Computed values

At the vdW-DF2 level, TiCoGa2 (Cmcm, #63) shows a DOS near EF (about ±0.2 eV) of 0.645 states/eV per atom.
According to WC, ZrNiGa (P-62m, #189) (remark: doubtful: it includes the strain energy of another functional's geometry) has an enthalpy of formation of -0.70 eV/atom.